{"formula": "Ti4C2TeSe", "sg": "P-6m2", "case": "on the lattice of Zr4C2TeSe", "xc": "DFT (PBEsol)", "elastic constant C44 [GPa]": 43.09, "polycrystalline Poisson's ratio ν (Hill average)": 0.125, "longitudinal acoustic velocity (polycrystalline average) [km/s]": 4.869, "isotropic aggregate VS [km/s]": 3.188, "θD from the mean sound velocity [K]": 406.1}
{"formula": "Zr₅MoSi₄", "sg": "P4/m", "xc": "PET-OMAD-S (machine-learned potential)", "elastic constant C44 [GPa]": 101.1, "polycrystalline Poisson's ratio ν (Hill average)": 0.245, "longitudinal acoustic velocity (polycrystalline average) [km/s]": 6.316, "isotropic aggregate VS [km/s]": 3.671, "θD from the mean sound velocity [K]": 467.4}
{"formula": "Mg₃PtAg₂", "sg": "P4/mmm", "xc": "SevenNet-0 (machine-learned potential)", "elastic constant C44 [GPa]": 32.75, "polycrystalline Poisson's ratio ν (Hill average)": 0.409}
{"formula": "Ti2W2N3", "sg": "I4/mmm", "xc": "PET-OMat-S (machine-learned potential)", "elastic constant C44 [GPa]": 127.0, "polycrystalline Poisson's ratio ν (Hill average)": 0.263, "longitudinal acoustic velocity (polycrystalline average) [km/s]": 6.916, "isotropic aggregate VS [km/s]": 3.920, "θD from the mean sound velocity [K]": 587.4}
{"formula": "Mg₇S₅SeTe", "sg": "R3m", "xc": "PET-OMat-S (machine-learned potential)", "elastic constant C44 [GPa]": 14.85, "polycrystalline Poisson's ratio ν (Hill average)": 0.349, "longitudinal acoustic velocity (polycrystalline average) [km/s]": 5.254, "isotropic aggregate VS [km/s]": 2.531, "θD from the mean sound velocity [K]": 289.6}
{"formula": "Hf₄MnCu", "sg": "P4/mmm", "xc": "PET-OMat-S (machine-learned potential)", "elastic constant C44 [GPa]": 40.09, "polycrystalline Poisson's ratio ν (Hill average)": 0.342, "longitudinal acoustic velocity (polycrystalline average) [km/s]": 3.755, "isotropic aggregate VS [km/s]": 1.842, "θD from the mean sound velocity [K]": 233.8}
{"formula": "Ni3Zn2Sn", "sg": "P-3m1", "xc": "PET-OMat-S (machine-learned potential)", "elastic constant C44 [GPa]": 29.37, "polycrystalline Poisson's ratio ν (Hill average)": 0.406, "longitudinal acoustic velocity (polycrystalline average) [km/s]": 4.403, "isotropic aggregate VS [km/s]": 1.748, "θD from the mean sound velocity [K]": 248.8}
{"formula": "Ba₃Mo₂O₉", "sg": "R-3m", "xc": "PET-OMat-S (machine-learned potential)", "elastic constant C44 [GPa]": 35.85, "polycrystalline Poisson's ratio ν (Hill average)": 0.270, "longitudinal acoustic velocity (polycrystalline average) [km/s]": 4.965, "isotropic aggregate VS [km/s]": 2.789, "θD from the mean sound velocity [K]": 377.2}